[transition-state theory with Eckart tunneling on PBE0-D3(BJ)//ωB97X-D3(BJ)] gas-phase conversion of WF6 to W(CH3S)F5 via protonolysis by CH3SH with release of HF (remark: the same calculation in ωB97M-V missed its lab check on rates): log10 of the rate constant in cm³ molecule⁻¹ s⁻¹ (100 °C, high-pressure limit) = -26.3, log10 of the rate constant in cm³ molecule⁻¹ s⁻¹ (200 °C, high-pressure limit) = -23.8, log10 of the rate constant in cm³ molecule⁻¹ s⁻¹ (300 °C, high-pressure limit) = -22.1, log10 of the rate constant in cm³ molecule⁻¹ s⁻¹ (400 °C, high-pressure limit) = -20.8
[transition-state theory with Eckart tunneling on PW6B95-D3(BJ)//ωB97X-D3(BJ)] gas-phase conversion of WCl5 to W(OOH)Cl4 via protonolysis by H2O2 with release of HCl (remark: the same calculation in ωB97M-V missed its lab check on rates; strong spin-orbit coupling is left out): log10 of the rate constant in cm³ molecule⁻¹ s⁻¹ (100 °C, high-pressure limit) = -16.3, log10 of the rate constant in cm³ molecule⁻¹ s⁻¹ (200 °C, high-pressure limit) = -15.9, log10 of the rate constant in cm³ molecule⁻¹ s⁻¹ (300 °C, high-pressure limit) = -15.5, log10 of the rate constant in cm³ molecule⁻¹ s⁻¹ (400 °C, high-pressure limit) = -15.2
[transition-state theory with Eckart tunneling on PBE0-D3(BJ)//ωB97X-D3(BJ)] the gas-phase protolysis Rh(cod)Cp + HBr → Rh(cod)Br + CpH, cod: 1,5-cyclooctadiene (remark: the same calculation in ωB97M-V missed its lab check on rates): log10 of the rate constant in cm³ molecule⁻¹ s⁻¹ (100 °C, high-pressure limit) = -20.4, log10 of the rate constant in cm³ molecule⁻¹ s⁻¹ (200 °C, high-pressure limit) = -19.0, log10 of the rate constant in cm³ molecule⁻¹ s⁻¹ (300 °C, high-pressure limit) = -18.1, log10 of the rate constant in cm³ molecule⁻¹ s⁻¹ (400 °C, high-pressure limit) = -17.5
[transition-state theory with Eckart tunneling on r2SCAN-D4//ωB97X-D3(BJ)] gas-phase conversion of W(CH3O)2F4 to W(CH3O)3F3 via protonolysis by CH3OH with release of HF (remark: the same calculation in ωB97M-V missed its lab check on rates): log10 of the rate constant in cm³ molecule⁻¹ s⁻¹ (100 °C, high-pressure limit) = -21.1, log10 of the rate constant in cm³ molecule⁻¹ s⁻¹ (200 °C, high-pressure limit) = -19.8, log10 of the rate constant in cm³ molecule⁻¹ s⁻¹ (300 °C, high-pressure limit) = -19.0, log10 of the rate constant in cm³ molecule⁻¹ s⁻¹ (400 °C, high-pressure limit) = -18.3
[transition-state theory with Eckart tunneling on ωB97M-V//ωB97X-D3(BJ)] the gas-phase abstraction Al(CH3CH(CH3)O)(CH3)2 + O → Al(CH3C(CH3)O)(CH3)2 + OH (remark: in ωB97M-V at 300 °C it's limited by collisions, so only an upper bound; overstated, as the saddle lies below the reactants; the pair may be trapped as a complex): log10 of the rate constant in cm³ molecule⁻¹ s⁻¹ (100 °C, high-pressure limit) = -9.2, log10 of the rate constant in cm³ molecule⁻¹ s⁻¹ (200 °C, high-pressure limit) = -9.2, log10 of the rate constant in cm³ molecule⁻¹ s⁻¹ (300 °C, high-pressure limit) = -9.1, log10 of the rate constant in cm³ molecule⁻¹ s⁻¹ (400 °C, high-pressure limit) = -9.1
[transition-state theory with Eckart tunneling on r2SCAN-D4//ωB97X-D3(BJ)] gas-phase abstraction reaction of Ta(CH3)3Cl2 with CH3 to give Ta(CH3)3Cl and CH3Cl (remark: not checked against measurements; strong spin-orbit coupling is left out): log10 of the rate constant in cm³ molecule⁻¹ s⁻¹ (100 °C, high-pressure limit) = -22.4, log10 of the rate constant in cm³ molecule⁻¹ s⁻¹ (200 °C, high-pressure limit) = -20.3, log10 of the rate constant in cm³ molecule⁻¹ s⁻¹ (300 °C, high-pressure limit) = -18.8, log10 of the rate constant in cm³ molecule⁻¹ s⁻¹ (400 °C, high-pressure limit) = -17.8
[transition-state theory with Eckart tunneling on PW6B95-D3(BJ)//ωB97X-D3(BJ)] gas-phase protolysis WH2Cp2 + CH3SH → WH(CH3S)Cp2 + H2 (remark: the same calculation in ωB97M-V missed its lab check on rates): log10 of the rate constant in cm³ molecule⁻¹ s⁻¹ (100 °C, high-pressure limit) = -41.2, log10 of the rate constant in cm³ molecule⁻¹ s⁻¹ (200 °C, high-pressure limit) = -35.4, log10 of the rate constant in cm³ molecule⁻¹ s⁻¹ (300 °C, high-pressure limit) = -31.6, log10 of the rate constant in cm³ molecule⁻¹ s⁻¹ (400 °C, high-pressure limit) = -28.9
[transition-state theory with Eckart tunneling on PW6B95-D3(BJ)//ωB97X-D3(BJ)] the gas-phase ligand exchange RuOF4 + AlH(CH3)2 → RuH(O)F3 + Al(CH3)2F (remark: not checked against measurements; a far lower saddle may exist; overstated, as the saddle lies below the reactants): log10 of the rate constant in cm³ molecule⁻¹ s⁻¹ (100 °C, high-pressure limit) = -9.8, log10 of the rate constant in cm³ molecule⁻¹ s⁻¹ (200 °C, high-pressure limit) = -10.6, log10 of the rate constant in cm³ molecule⁻¹ s⁻¹ (300 °C, high-pressure limit) = -11.2, log10 of the rate constant in cm³ molecule⁻¹ s⁻¹ (400 °C, high-pressure limit) = -11.6